First-principles data

formula  case  functional  remark  adsorption energy (negative if bound) [eV]
TiBr4/α-cristobalite SiO2(101), surface groups: 2.4 OSiMe3 nm⁻² + 2.4 OH nm⁻²  coverage 0.61 × 10¹⁴ cm⁻², molecular state  rev-vdW-DF2//r2SCAN+rVV10  not checked against measurements; distant slab atoms move, so it may depend on the cell's size; one of several forms of this termination  -0.33
SiH(NMe2)3 adsorbed on amorphous Al2O3 with 7.2 F per nm²  coverage 0.90 × 10¹⁴ cm⁻², molecular state  HSE06-D3//r2SCAN+rVV10  not checked against measurements; one small patch, and a learned potential made the glass; the surface is metastable, as it has a lower form  -1.94